Calculations on a zirconium disulfide/PtSeS van der Waals heterostructure with r2SCAN+rVV10 with HSE06 band edges (remark: this method failed a lab check: barrier for holes) yield a valence band offset (PtSeS relative to ZrS2) of 0.250 eV.

Calculations on the scandium monosilicide (010)/bismuth oxide (10-1) interface with r2SCAN+rVV10 (remark: this method failed a lab check: work of separation) yield a work per unit area to separate the interface into two free surfaces of 1.82 J/m^2.